| formula | symmetry | functional | result |
|---|---|---|---|
| rhombohedral Fe8ZrSc3 | R3m, rhombohedral | r²SCAN | bulk modulus 134 GPa |
| rhombohedral AlNi8La3 | R3m, rhombohedral | r²SCAN | mean interband ε2 from 800 to 2500 nm 43 |